r2SCAN run on ThNi5P2 (space group Immm) finished: formation energy per atom = -0.73 eV/atom
r2SCAN run on Zr3TiO (space group Pm-3m) finished: formation energy per atom = -1.16 eV/atom